Computed values

Calculations on a slab model of the tetragonal ZrO<sub>2</sub> (101) surface (P42/nmc, free-standing, 6 cation layers) (indices referred to a 3.6 × 3.6 × 5.2 Å cell, clean surfaces, 2 Dy substituting for Zr and 1 O vacancy per 45 Å² surface cell, dopants in the top cation layer) with r2SCAN+rVV10 (remark: not checked against measurements) yield a mean effective coordination number (ECoN) of Dy of 6.2, an average nearest-neighbor bond length of Dy of 2.297 angstrom, a mean Bader charge q<sub>B</sub> of dysprosium of 2.13 e, a minimum Dy–Dy separation of 3.63 angstrom, a min. V_O–Dy spacing of 2.21 angstrom and an average change in bond vectors far from the dopants of 0.03 angstrom.